Computed values

ZnPbSeTe [No. 69] (external pressure of 6 GPa) was studied in r²SCAN, where its average DOS within approximately ±0.2 eV of the Fermi level equals 0.395 states/eV per atom.

Ga2S2Se [No. 44] ((100)-plane biaxial strain: +2.4%) was studied in PBEsol, where its average volume per atom equals 23.1 Å^3/atom.

Within EAM (force field), Co6WTa [No. 123] ((001)-plane biaxial strain: -0.8%) is found to have an average volume per atom of 12.3 Å^3/atom.

Within LDA, Pb2Cd2PtAu [No. 22] (remark: doubtful) is found to have an average DOS within approximately ±0.2 eV of the Fermi level of 0.500 states/eV per atom.

Within PET-OMAD-S (machine-learned potential), Y2GaBN4 [No. 156] is found to have a heat of formation of -0.71 eV per atom.

CaBGeN [No. 129] was studied in PBEsol, where its average volume per atom equals 13.8 Å^3/atom.

HfMoWTiO8 [Pmmm] (+2% biaxial strain in the (100) plane) was studied in PET-OMat-S (machine-learned potential) (remark: doubtful: it relaxed to a cell whose proportions differ from the given one's by over 8%), where its strain energy per atom equals 8.247 meV atom⁻¹ and its average in-plane stress (σ_xx + σ_yy)/2 (tensile > 0) equals 5.296 GPa.

Within MS2, HfZrCN [No. 123] is found to have an average DOS within approximately ±0.2 eV of the Fermi level of 0.224 states/eV per atom and an avg. Fermi velocity v_F of 8.850 10⁵ m/s.

Within PBE, HgSb3 [I4/mmm] is found to have an average volume per atom of 27.0 Å^3/atom.

Within LDA, WMo3S8 [No. 25] (remark: doubtful) is found to have an electron effective mass m* of 0.68 m0.

SnHfPb2O6 [No. 25] was studied in TPSS, where its hole conductivity effective mass (directional harmonic mean) equals 0.904 m0.

Ti2LuNaO6 [No. 38] was studied in r²SCAN, where its heat of formation equals -3.22 eV per atom.

Within PBEsol, Hf2MoC3 [No. 186] (under uniaxial strain of +3% in the [11-20] direction) is found to have a theoretical band gap E_g of 0.00 eV.

Within MACE-MPA-0 (machine-learned potential), TiHfN2 [No. 156] (under uniaxial strain of +1% in the [1-100] direction) is found to have an average volume per atom of 10.7 Å^3/atom.

Within r²SCAN, CdZr2P2 [No. 99] (external pressure of 10 GPa) is found to have an average DOS within approximately ±0.2 eV of the Fermi level of 0.533 states/eV per atom.

Within r²SCAN, Mn2Bi2Pb4O13 [Imm2] is found to have a largest on-site spin moment of 2.920 μB.